[LDA] Mg2Cd2HgSeTe4 [Cm]: calculated band gap Eg = 0.62 eV
[r2SCAN+SOC] Al2Ru3W [No. 123]: calculated band gap Eg = 0.00 eV
[r²SCAN] MnTi6P2 [No. 189], (10-10) slab, 5.9 Å thick (remark: doubtful): calculated band gap Eg = 0.00 eV
[HISS] Ru2TbP2 [No. 139], (100) slab, 6.0 Å thick: calculated band gap Eg = 0.00 eV
[HSE06] AISe [No. 160], (11-20) slab, 6.5 Å thick: calculated band gap Eg = 1.56 eV; vs experiment: bulk AgInSe2 (I-42d): band gap = 1.18 eV
[HSE06] Ir8Ru [No. 139], (110) slab, 5.7 Å thick: calculated band gap Eg = 0.00 eV
[r²SCAN] NiCuLaGe2 [No. 119], (100) slab, 4.2 Å thick: calculated band gap Eg = 0.00 eV
[r²SCAN] MoTa2HfC4 [No. 12], (010) slab, 4.7 Å thick: calculated band gap Eg = 0.00 eV
[HSE06+D3] PtSn2S6 [No. 12], nanosheet, 2L: calculated band gap Eg = 2.43 eV
[r2SCAN+D3(BJ)+SOC] In2Zn2Mg2Sr [No. 166], (11-20) slab, 9.2 Å thick: calculated band gap Eg = 0.00 eV
[HSE03] Pb3SeTe2 [No. 59]: calculated band gap Eg = 0.88 eV
[r²SCAN] PdNbSi [No. 189], (10-10) slab, 9.2 Å thick: calculated band gap Eg = 0.00 eV
[PBEsol] Pt2WMo [No. 12]: calculated band gap Eg = 0.00 eV
[HSE12+SOC] Al3InP2As2 [No. 160], (11-20) slab, 6.0 Å thick: calculated band gap Eg = 1.34 eV
[HSE06] AlIrFeNb [No. 216], (110) slab, 6.4 Å thick: calculated band gap Eg = 0.00 eV
[PBEsol] La3Mn2Sb3O14 [R-3m]: calculated band gap Eg = 0.00 eV
[sX-LDA] ZnTeMoO6 [P21212]: calculated band gap Eg = 3.99 eV
[HSE12s] Al8Mo2Nb [No. 12]: calculated band gap Eg = 0.00 eV
[PBEsol] Sn4Pd2Ir [No. 166], (11-20) slab, 10.5 Å thick: calculated band gap Eg = 0.00 eV
[HSE06] SrPdSi [P213]: calculated band gap Eg = 0.00 eV
[HSE12] Ru2La2GeSi [No. 99]: calculated band gap Eg = 0.00 eV
[r2SCAN+D3(BJ)] Pt2SnS2Se4 [No. 12], nanosheet, 2L: calculated band gap Eg = 1.18 eV
[PBEsol] FeLaBaO4 [No. 107], (100) slab, 7.5 Å thick: calculated band gap Eg = 0.00 eV
[PBEsol] BaDy2NiO5 [Immm], (100) surface, 3.7 Å film: calculated band gap Eg = 0.00 eV
[rVV10] Al5Ir4Nb [No. 123], (101) slab, 8.7 Å thick: calculated band gap Eg = 0.00 eV
[HISS+SOC] CaBa2SeO6 [No. 225], (110) slab, 5.8 Å thick: calculated band gap Eg = 3.77 eV
[HSE06] InZnPS [No. 8]: calculated band gap Eg = 1.71 eV
[HISS] AuZr8 [No. 139], (110) slab, 13.5 Å thick: calculated band gap Eg = 0.00 eV
[r2SCAN+rVV10] MgNi2Ga [P4/mmm], (110) surface, 6.2 Å film: calculated band gap Eg = 0.00 eV
[LDA] Hf2RuAu6 [C2/m], (001) surface, 12.4 Å film: calculated band gap Eg = 0.00 eV
[r2SCAN+D4] AlInCu2Te4 [No. 82], (100) slab, 12.2 Å thick: calculated band gap Eg = 1.22 eV
[HSE06] Nb2Si [No. 140]: calculated band gap Eg = 0.00 eV